Calculated properties

| Compound | Space group | System | Theory | Remark | Result |
|---|---|---|---|---|---|
| orthorhombic Co<sub>2</sub>Pd(1 0 0) surface | No. 71 | film thickness 5.2 Å | PBEsol | - | average DOS within approximately ±0.2 eV of the Fermi level 1.113 states/eV per atom; spin polarisation in the vicinity of the Fermi level -65.72 %; maximum spin magnetic moment on a single atom 1.984 Bohr magnetons |
| tetragonal RhPt(1 1 0) surface | No. 123 | film thickness 5.8 Å | PBE | - | average DOS within approximately ±0.2 eV of the Fermi level 1.805 states/eV per atom |
| hexagonal InAu<sub>2</sub>Bi | No. 187 | - | PW91 | - | average DOS within approximately ±0.2 eV of the Fermi level 0.348 states/eV per atom; average Fermi velocity 10.31 10⁵ m/s |
| orthorhombic NbW<sub>3</sub> | No. 65 | - | PBEsol | - | average DOS within approximately ±0.2 eV of the Fermi level 0.407 states/eV per atom; average Fermi velocity 7.490 10⁵ m/s; shear modulus (VRH average) 130.3 GPa; VRH Young's modulus 339.2 GPa; Poisson's ratio from the Hill-averaged bulk and shear moduli 0.301; longitudinal wave velocity of the polycrystalline aggregate 5.245 km s⁻¹ |
| orthorhombic TaTiSi<sub>2</sub>(1 0 0) surface | No. 65 | film thickness 8.9 Å | revPBE | doubtful | average DOS within approximately ±0.2 eV of the Fermi level 0.757 states/eV per atom |
| orthorhombic Fe<sub>3</sub>Ni<sub>2</sub>(0 0 1) surface | No. 71 | film thickness 13.1 Å | LDA | - | average DOS within approximately ±0.2 eV of the Fermi level 1.151 states/eV per atom; spin polarisation in the vicinity of the Fermi level -26.91 %; maximum spin magnetic moment on a single atom 2.444 Bohr magnetons |
| rhombohedral ordered Ta<sub>0.5</sub>Nb<sub>0.5</sub>C(11-20) surface | No. 166 | film thickness 4.7 Å | r2SCAN | - | average DOS within approximately ±0.2 eV of the Fermi level 0.536 states/eV per atom |
| NbN | - | (11-20)-oriented film, around 7 angstroms thick, outermost niobium swapped out for tantalum | PBEsol | - | average DOS within approximately ±0.2 eV of the Fermi level 0.553 states/eV per atom |
| CuO | - | (101)-oriented film, around 8 angstroms thick, outermost oxygen swapped out for sulfur | PBEsol | - | average DOS within approximately ±0.2 eV of the Fermi level 0.432 states/eV per atom; spin polarisation in the vicinity of the Fermi level 5.96 %; maximum spin magnetic moment on a single atom 0.311 Bohr magnetons |
| orthorhombic TiNbO<sub>4</sub>(1 0 0) surface | No. 44 | film thickness 5.9 Å | r2SCAN | doubtful: the average over energy may be far from the value at the Fermi level itself, and can even change the other way | average DOS within approximately ±0.2 eV of the Fermi level 0.545 states/eV per atom |
| PtCu3 | Pm-3m | (111) surface, 10.8 Å film | PBEsol | doubtful | average DOS within approximately ±0.2 eV of the Fermi level 0.429 states/eV per atom |
| monoclinic Na<sub>3</sub>Pb<sub>2</sub> | No. 12 | - | LDA | doubtful | average DOS within approximately ±0.2 eV of the Fermi level 0.287 states/eV per atom |
| body-centered cubic V | - | - | vdW-DF-C09 | - | average DOS within approximately ±0.2 eV of the Fermi level 1.707 states/eV per atom; average Fermi velocity 4.088 10⁵ m/s |
| orthorhombic NbMo | No. 65 | - | PBE | - | average DOS within approximately ±0.2 eV of the Fermi level 0.630 states/eV per atom; average Fermi velocity 7.469 10⁵ m/s |
| orthorhombic Ag<sub>3</sub>Al(1 0 0) surface | No. 59 | film thickness 9.2 Å | r2SCAN | doubtful | average DOS within approximately ±0.2 eV of the Fermi level 0.302 states/eV per atom |
| WMoN2 | P3m1 | (11-20) surface, 4.4 Å film | PBEsol | - | average DOS within approximately ±0.2 eV of the Fermi level 0.427 states/eV per atom |
| InAlPSb | R3m | - | LDA | - | average DOS within approximately ±0.2 eV of the Fermi level 0.077 states/eV per atom |
| PtNi2 | I4/mmm | (110) surface, 7.5 Å film | PBEsol | - | average DOS within approximately ±0.2 eV of the Fermi level 1.714 states/eV per atom; spin polarisation in the vicinity of the Fermi level -63.28 %; maximum spin magnetic moment on a single atom 0.712 Bohr magnetons |
| HfTaSi | Fmmm | (110) surface, 6.7 Å film | LDA | - | average DOS within approximately ±0.2 eV of the Fermi level 1.016 states/eV per atom |
| eta-AuSn<sub>4</sub>(0 0 1) surface | No. 68 | film thickness 6.7 Å | PBE | doubtful | average DOS within approximately ±0.2 eV of the Fermi level 0.554 states/eV per atom |
| hexagonal VSi<sub>2</sub>(0001) surface | - | film thickness 6.3 Å | r2SCAN | - | average DOS within approximately ±0.2 eV of the Fermi level 0.348 states/eV per atom; spin polarisation in the vicinity of the Fermi level -15.76 %; maximum spin magnetic moment on a single atom 1.340 Bohr magnetons |
| orthorhombic CoNiSi(0 0 1) surface | No. 62 | film thickness 10.5 Å | PBE | - | average DOS within approximately ±0.2 eV of the Fermi level 0.993 states/eV per atom |
| rhombohedral TaGe<sub>2</sub>Sb | No. 160 | - | PBEsol | - | average DOS within approximately ±0.2 eV of the Fermi level 0.552 states/eV per atom; average Fermi velocity 3.836 10⁵ m/s |
| trigonal Cu<sub>2</sub>HfP<sub>2</sub> | No. 164 | - | LDA | - | average DOS within approximately ±0.2 eV of the Fermi level 0.131 states/eV per atom |
| orthorhombic PtNiGeSi(1 0 0) surface | No. 31 | film thickness 5.2 Å | RPBE | - | average DOS within approximately ±0.2 eV of the Fermi level 0.457 states/eV per atom |
| cubic Ru<sub>3</sub>Pt(1 1 1) surface | No. 221 | film thickness 4.4 Å | PBE | - | average DOS within approximately ±0.2 eV of the Fermi level 1.510 states/eV per atom |
| orthorhombic CoNiGeSi(0 1 0) surface | No. 26 | film thickness 11.8 Å | PBE | - | average DOS within approximately ±0.2 eV of the Fermi level 0.385 states/eV per atom |
| cubic MnNiAlSi | No. 216 | - | PBEsol | - | average DOS within approximately ±0.2 eV of the Fermi level 0.566 states/eV per atom; average Fermi velocity 2.655 10⁵ m/s; spin polarisation in the vicinity of the Fermi level 37.13 %; maximum spin magnetic moment on a single atom 0.225 Bohr magnetons |
| monoclinic Co<sub>4</sub>HfZrSi<sub>4</sub>(0 1 0) surface | No. 12 | film thickness 3.7 Å | r²SCAN+rVV10 | - | average DOS within approximately ±0.2 eV of the Fermi level 0.763 states/eV per atom |
| rock-salt HfC | Fm-3m | - | PBEsol | - | average DOS within approximately ±0.2 eV of the Fermi level 0.146 states/eV per atom |
| orthorhombic PdNiGeSi | No. 25 | - | r2SCAN | - | average DOS within approximately ±0.2 eV of the Fermi level 0.293 states/eV per atom; average Fermi velocity 6.475 10⁵ m/s |
| Janus PtSSe | P3m1 | sheet, 4 layers | LDA | doubtful | average DOS within approximately ±0.2 eV of the Fermi level 0.165 states/eV per atom |